PBEsol on r2SCAN+rVV10 geometries gives a free-standing (101) film of 8 cation layers cut from polar orthorhombic (Pca21) Hf0.5Zr0.5O2 (polar axis c, Hf and Zr in alternate planes, with 3 × (O added as a peroxide) on each face per 37 Å² cell) (remark: not checked against measurements; includes the effect of the field from its faces' net charge; the bare film is only metastable) an energy to add oxygen from O2 to the adsorbate-free film as peroxide, per added atom (negative if downhill) of 0.168 eV.

one-shot HSE06 on r2SCAN+rVV10 orbitals and geometries gives a substrate-free HfO2 film with a thickness of 4 cation layers, cut parallel to the (001) plane of the polar Pca21 crystal ([001] polar axis, 1×2 in-plane supercell, 1 extra O²⁻ on the positive surface and 1 missing from the negative surface per 52 Å²) (remark: not checked against measurements; it may have no barrier to the lower form; rough, as the bare film leaves this phase; only metastable) a (E − E_bare)/N for N charge pairs placed on the film's surfaces of 3.307 eV.